Calculated properties

r2SCAN gives MgCl2 (I-42d) (remark: doubtful: it relaxed to a cell whose proportions differ from the given one's by over 8%) a frequency of the lowest Γ-point optical mode (negative values denote imaginary frequencies) of 61.99 cm^-1, a ⟨ε∞⟩ of 2.316, a long-wavelength refractive index n∞ averaged over polarisation directions of 1.522 and a Δn (ne − no) of 0.013. Measurements on MgCl2 (R-3m) find a refractive index of 1.675 (at 589 nm).